{"formula": "electron-induced loss of a singly charged bromine cation from gas-phase SiFBr3 leaving neutral SiFBr2 and 2 free electrons", "xc": "B2GP-PLYP-D3(BJ)//ωB97X-D3(BJ)", "remark": "not checked against measurements", "reaction threshold energy from thermochemistry at 0 K [eV]": 15.54}
{"formula": "Ir(CH2CHCH2)3 adsorbate on Ir(111)", "xc": "rev-vdW-DF2", "shortest interfacial C–Ir bond, adsorbate C to surface Ir [Å]": 2.14, "shortest interfacial H–Ir bond, adsorbate H to surface Ir [Å]": 1.92, "longest Ir-C bond length in the adsorbate [Å]": 2.19, "maximum C-C bond length within the adsorbate [Å]": 1.49, "C–H bond distance in the adsorbate [Å]": 1.18}
{"formula": "amorphous Si3N4 surface with 4.3 NH2 nm⁻² and 4.3 NH nm⁻²", "case": "reaction N-H* + BCl3 → N-BCl2* + HCl, 1.16 nm² periodic slab, gas held at 10 Pa", "xc": "transition-state theory on HSE06-D3(BJ)//r2SCAN+rVV10", "remark": "r2SCAN+rVV10 missed its lab check on sticking probabilities; its edge-sharing tetrahedra may be unusually reactive; one patch of a glass that a learned potential made; the slab has a lower form", "log10 of the probability of reaction per gas-surface collision at 250 °C": 0.0}
{"formula": "InP", "sg": "F-43m", "case": "Ge on P's site at the coherent twin boundary on (111), a rotation twin, charge -1", "xc": "r2SCAN (VASP)", "remark": "not checked against measurements; uncertain by about 0.005 eV from the potential step across the fault", "dopant segregation energy at the site closest to the fault plane, taken from the side of the polar fault with the lower dopant energy, negative values meaning segregation is favored [eV]": 0.020, "minimum segregation energy over sites near the planar fault, for the side of the polar fault on which the defect has the lower energy, negative if bound to the fault [eV]": 0.008}